According to HSE06, Nb3Rh7 intermetallic (P-1) has a density of states within about 0.4 eV of the Fermi level of 0.499 states/eV per atom. At the PBEsol level, an I-on-Te substitution (site 1 of 2) in tin telluride (Sn5Te6) (C2/m) (substitution level 1/18) shows a density of states within about 0.4 eV of the Fermi level of 0.469 states/eV per atom. At the r²SCAN level, Mn2Fe3Co2Ni3 intermetallic (Pm) shows a density of states within about 0.4 eV of the Fermi level of 0.837 states/eV per atom, a spin polarisation near the Fermi level of -38.89 % and a largest spin moment on one atom of 3.285 μB. According to HSE06, zirconium nitride (Zr4N) (Pm-3m) has a density of states within about 0.4 eV of the Fermi level of 0.684 states/eV per atom. According to r²SCAN, calcium yttrium copper germanide (Ca2YCu4Ge4) (C2/m) has a density of states within about 0.4 eV of the Fermi level of 0.383 states/eV per atom. According to LDA, a neutral Sc vacancy in ScAgZn2 (Fm-3m) (32-atom cell) has a density of states within about 0.4 eV of the Fermi level of 0.459 states/eV per atom. At the MS-PBEl level, a Pb-on-Sb substitution in AmSb (americium antimonide) (R-3m) (substitution level 1/14) shows a density of states within about 0.4 eV of the Fermi level of 2.370 states/eV per atom, a net spin moment of the cell of 0.000 μB and a largest spin moment on one atom of 6.513 μB. At the r²SCAN+rVV10 level, Nb substituting for Mo (8-fold site) in Ti2Mo3 (R-3m) (1 in 21) shows a density of states within about 0.4 eV of the Fermi level of 1.003 states/eV per atom. At the PBEsol level, Mg2ZrIr3 intermetallic (P2/m) shows a density of states within about 0.4 eV of the Fermi level of 0.314 states/eV per atom. According to r²SCAN+SOC, Ta substituting for Zr (site 1 of 2) in Zr3Ir2NiZnAl2 (Cm) (1 in 9) has a density of states within about 0.4 eV of the Fermi level of 0.509 states/eV per atom. According to PBEsol, a neutral vacancy on the Hf sublattice in ScHfPtPd intermetallic (F-43m) (calculated in a cell of 32 atoms) has a density of states within about 0.4 eV of the Fermi level of 0.658 states/eV per atom. At the HSE03 level, an I-on-Se substitution (site 2 of 5) in ordered HfS0.6SeTe0.4 (P3m1) (substitution level 1/15) shows a density of states within about 0.4 eV of the Fermi level of 0.195 states/eV per atom.